Computed values

When an O vacancy near the SiO2/4H-SiC(11-20) interface (1.7 Å into the amorphous SiO2 from interface 2, at a site bonded to 2 Si) is calculated with HSE06 (remark: one site in one model; shallow levels aren't counted; the defect moves or rebonds away from this site), the equilibrium charge state for EF = E_VBM of 4H-SiC is 2 e and the stable charge state at the CBM of 4H-SiC is 0.00 e. When an extra hydrogen atom in an interstitial position near the Al2O3/SiC(0001) boundary (4H polytype) (2.5 Å into the 4H-SiC from interface 1, the Si face, (0001), of 4H-SiC against Al2O3, bonded to 1 C + 1 Si at charge +1, bonded to 3 Si at charge -1) is calculated with HSE06 (remark: one site in one model; shallow levels aren't counted; its depth differs with its charge), the equilibrium charge state for EF = E_VBM of 4H-SiC is 1 e and the stable charge state at the CBM of 4H-SiC is -1 e.